Simulation summary

* KTlBaZn2Si2Te8 (space group P222), (210) surface: r2SCAN meta-GGA (remark: perhaps lowered by a distortion) specific surface energy 0.28 J m-2